Computed values

Formula, Symmetry, Method, Valence spin splitting [meV], Valence spin splitting coefficient α [eV Å], Conduction spin splitting [meV], Conduction spin splitting coefficient α [eV Å]
ordered NaIn1.5Ga0.5Br3, No. 12, r2SCAN + spin-orbit coupling, 0.00, 0.00, 0.00, 0.00
C34H42Cl2N2, No. 2, r2SCAN + spin-orbit coupling, 0.00, 0.00, 0.00, 0.00